First-principles data

GFN1-xTB (tight binding) gives CoNi₃Si₈ (space group Pm3̄m, cubic) (shear strain of +4.5% between the [001] and [110] directions) an energy relative to the unstrained cell of 3.118 meV/atom and a shear stress of 1.615 GPa.
PET-OMat-S (machine-learned potential) gives Pt₂Ni₂GeSi₃ (space group P4mm, tetragonal) (ε_biax = +1% in the (001) plane) an energy relative to the unstrained cell of 1.685 meV/atom and a mean in-plane stress, positive in tension of 1.952 GPa.
MACE-MPA-0 (machine-learned potential) predicts that MgAl₃ (space group Cmmm, orthorhombic) (ε_biax = -1.5% in the (001) plane) has an energy relative to the unstrained cell of 2.856 meV/atom and a mean in-plane stress, positive in tension of -1.704 GPa.
GFN1-xTB (tight binding) gives Ga₃AlO₆ (space group Cm, monoclinic) (+1% [010] uniaxial strain) an energy relative to the unstrained cell of 0.463 meV/atom and a uniaxial stress, positive in tension of 1.347 GPa.
DFT-PBEsol gives Pd₄Se₃S₅ (space group R3, rhombohedral) (ε_biax = +2% in the (101̄0) plane) an energy relative to the unstrained cell of 4.560 meV/atom and a mean in-plane stress, positive in tension of 2.201 GPa.
rigid-ion Morse (force field) predicts that Zn2SnGeO6 (space group R3) (-4.5% biaxial strain in the (0001) plane) has an energy relative to the unstrained cell of 56.37 meV/atom and a mean in-plane stress, positive in tension of -20.80 GPa.
DFT-PBEsol predicts that alpha-potassium bifluoride (space group I4/mcm, tetragonal) (-1.5% [110] uniaxial strain) has an energy relative to the unstrained cell of 0.749 meV/atom and a uniaxial stress, positive in tension of -0.848 GPa.
PBE+D3 predicts that InGaAsSb (space group Pmm2) (-2.4% biaxial strain in the (100) plane) has an energy relative to the unstrained cell of 11.15 meV/atom and a mean in-plane stress, positive in tension of -2.526 GPa.
CHGNet 0.3.0+D3(BJ) (machine-learned potential) predicts that rhombohedral BiAlO3 (space group R3c) (-3% biaxial strain in the (0001) plane) has an energy relative to the unstrained cell of 16.45 meV/atom and a mean in-plane stress, positive in tension of -9.215 GPa.
GFN1-xTB (tight binding) gives Sn5Ge2Si3 (space group R3m) (+3% uniaxial strain along [0001]) an energy relative to the unstrained cell of 5.336 meV/atom and a uniaxial stress, positive in tension of 2.172 GPa.
optB88-vdW predicts that RbLiTa2O6 (space group Pmm2) (+2% uniaxial strain along [100]) has an energy relative to the unstrained cell of 5.092 meV/atom and a uniaxial stress, positive in tension of 6.197 GPa.
CHGNet 0.3.0 (machine-learned potential) gives t-zirconia (ε_biax = -3.6% in the (001) plane) an energy relative to the unstrained cell of 41.18 meV/atom and a mean in-plane stress, positive in tension of -16.67 GPa.
PET-OMAD-S (machine-learned potential) predicts that a nanosheet of SnPtS₄ (uniaxial Δa/a_0 = +3%, with a the shortest lattice vector) has an energy relative to the unstrained cell of 7.007 meV/atom and a uniaxial stress, positive in tension of 2.014 N/m.
MACE-MPA-0 (machine-learned potential) gives K3CO3F (space group R-3c) (+2% biaxial strain in the (10-10) plane) an energy relative to the unstrained cell of 1.754 meV/atom and a mean in-plane stress, positive in tension of 0.787 GPa.
SevenNet-l3i5 (machine-learned potential) predicts that KLaPdO₃ (space group C2/m, monoclinic) (ε_biax = -1.6% in the (010) plane) has an energy relative to the unstrained cell of 3.493 meV/atom and a mean in-plane stress, positive in tension of -2.197 GPa.
CHGNet 0.3.0 (machine-learned potential) predicts that alpha-Ti₃C₂Si (ε_biax = -1.5% in the (0001) plane) has an energy relative to the unstrained cell of 3.723 meV/atom and a mean in-plane stress, positive in tension of -3.452 GPa.
r²SCAN+D3(BJ) predicts that AlB₅N₆ (space group P6̄2m, hexagonal) (+3% [11̄00] uniaxial strain) has an energy relative to the unstrained cell of 17.33 meV/atom and a uniaxial stress, positive in tension of 19.47 GPa.
PET-OMat-S (machine-learned potential) predicts that HfWN₂ (space group P6̄, hexagonal) (ε_biax = -0.75% in the (0001) plane) has an energy relative to the unstrained cell of 2.439 meV/atom and a mean in-plane stress, positive in tension of -4.555 GPa.
SevenNet-0 (machine-learned potential) predicts that BaSrRu2O6 (space group Fm-3m) (-1% biaxial strain in the (111) plane) has an energy relative to the unstrained cell of 1.988 meV/atom and a mean in-plane stress, positive in tension of -2.466 GPa.
PET-OMAD-S (machine-learned potential) gives CuInW₂O₈ (space group C2/c, monoclinic) (ε_biax = +1% in the (001) plane) an energy relative to the unstrained cell of 1.035 meV/atom and a mean in-plane stress, positive in tension of 1.482 GPa.
EAM (force field) predicts that CuZr (space group Pm-3m) (+3% biaxial strain in the (111) plane) has an energy relative to the unstrained cell of 20.86 meV/atom and a mean in-plane stress, positive in tension of 6.236 GPa.
SevenNet-l3i5+D3(BJ) (machine-learned potential) gives K₄SrSe₂F₂ (space group P4/mmm, tetragonal) (+2.4% [001] uniaxial strain) an energy relative to the unstrained cell of 0.857 meV/atom and a uniaxial stress, positive in tension of 0.301 GPa.
PET-OMAD-S+D3(BJ) (machine-learned potential) gives CuGaSSe (space group Pmm2) (-2% biaxial strain in the (001) plane) an energy relative to the unstrained cell of 4.409 meV/atom and a mean in-plane stress, positive in tension of -1.858 GPa.
DFT-PBEsol predicts that Sn₂GeTe₃ (space group P3̄m1, trigonal) (-1.2% [11̄00] uniaxial strain) has an energy relative to the unstrained cell of 0.381 meV/atom and a uniaxial stress, positive in tension of -0.483 GPa.